Simulation summary

## anatase TiO2 (space group I41/amd), Fe on Ti's site, charge +1, spin 3/2, about D2d symmetry, nucleus: Ti with 6 O at 1.88 to 2.01 Å, 3.04 Å from the atom with the most spin, mean of 4 alike
PBEsol on HSE06 geometries results
remark: not checked against measurements; a lower, rearranged state exists
⁴⁷Ti quadrupolar coupling constant: 7.38 MHz

## beta-Si3N4, Ti on the Si site (Ti_Si), charge -1, spin 1/2, about Cs symmetry, nucleus: Ti with 4 N at 1.93 to 1.99 Å, part of the defect and with the most spin
PBEsol on HSE06 geometries results
remark: not checked against measurements
⁴⁷Ti quadrupolar coupling constant: 36.0 MHz

## antiferrodistortive SrTiO3, Al on the Ti site (Al_Ti), charge 0, spin 1/2, about C1 symmetry, nucleus: Ti with 6 O at 1.82 to 2.16 Å, 2.16 Å from the atom with the most spin
DD-PBE0 on HSE06 geometries results
remark: this charge is never the stable one; some of the distortion may be the host's own; the sign means little, as η is near 1
⁴⁷Ti quadrupolar coupling constant: 14.1 MHz

## wurtzite GaN (space group P63mc), interstitial Ti, charge +2, spin 1, about C3v symmetry, nucleus: Ti with 6 N at 2.12 to 2.34 Å and 6 Ga at 2.34 to 2.65 Å, part of the defect and with the most spin
r2SCAN on HSE06 geometries results
remark: not checked against measurements
⁴⁷Ti quadrupolar coupling constant: 33.6 MHz

## HfZrO4 (space group Pc), Ti on Hf's site, polar orthorhombic phase, Hf and Zr in alternate (001) planes, charge -1, spin 1/2, about C1 symmetry, nucleus: Ti with 7 O at 2.03 to 2.42 Å, part of the defect and with the most spin
DD-PBE0 on HSE06 geometries results
remark: not checked against measurements
⁴⁷Ti quadrupolar coupling constant: 60.1 MHz

## 4H-SiC, vacancy–Ti defect pair (V_Si–Ti_Si), 4H polytype, charge -2, spin 1, on the hexagonal site of Si and the quasi-cubic site of Si, about Cs symmetry, nucleus: Ti with 4 C at 1.85 to 2.10 Å, part of the defect, 4.4 Å from the atom with the most spin
DD-PBE0 on HSE06 geometries results
remark: not checked against measurements
⁴⁷Ti quadrupolar coupling constant: -38.3 MHz

## monoclinic HfO2, vacancy–Ti defect pair (V_O–Ti_Hf), charge -1, spin 1/2, on the O site with 3 Hf at a mean 2.08 Å, about C1 symmetry, nucleus: Ti with 6 O at 2.04 to 2.41 Å, part of the defect and with the most spin
DFT-HSE06 results
remark: not checked against measurements
⁴⁷Ti quadrupolar coupling constant: -29.3 MHz
ηQ: 0.77